At the DFT-r2SCAN level, BiPt10Y (Pmmm, No. 47) shows a volume of 18 Å³/atom. At the r²SCAN+rVV10 level, Tl2ZnBr4 (P21/m) shows a volume of 32 Å³/atom. At the DFT-r2SCAN level, CoPd2S2 (Ibam) shows a volume of 14 Å³/atom. According to DFT-r2SCAN, Au5Ba2Sn3 (Ibam, No. 72) has a volume of 26 Å³/atom. At the DFT-r2SCAN level, C3Cr2Ga3Sc4 (C2/c, No. 15) shows a volume of 14 Å³/atom. At the DFT-r2SCAN level, PdPt14Ti (P4/mmm, No. 123) shows a volume of 15 Å³/atom. At the DFT-r2SCAN level, CeLiN3Zr (P21/m, No. 11) shows a volume of 14 Å³/atom. At the DFT-r2SCAN level, Al9Mg2Ni3 (C2/c, No. 15) shows a volume of 15 Å³/atom. At the DFT-r2SCAN level, Sc2CoSn2 (I41/amd) shows a volume of 20 Å³/atom. According to DFT-r2SCAN, Al5Au3Ba2 (Ibam, No. 72) has a volume of 23 Å³/atom. According to r²SCAN+rVV10, Cl8Ga2Pt (C2/m, No. 12) has a volume of 27 Å³/atom. At the DFT-r2SCAN level, Ge2HfSc2 (P4/mbm, No. 127) shows a volume of 20 Å³/atom. According to r²SCAN+rVV10, Br6CaRbY (P-31c, No. 163) has a volume of 37 Å³/atom. According to DFT-r2SCAN, AcAg2Ge2La (P-3m1, No. 164) has a volume of 25 Å³/atom. At the DFT-r2SCAN level, B2Ir5La2 (R-3m, No. 166) shows a volume of 16 Å³/atom. At the DFT-r2SCAN level, Cu4Sc3Si4 (Immm, No. 71) shows a volume of 15 Å³/atom.